r²SCAN gives tetragonal Y2ScCu3Ga4 [P-4m2, tetragonal] a per-atom electron population of the occupied Ga(4s) states of 1.2, a mean energy of the filled gallium 4s states measured from the Fermi level of -6.47 eV, a per-atom electron population of the occupied Ga(4p) states of 2.6 and a mean energy of the filled gallium 4p states measured from the Fermi level of -2.49 eV.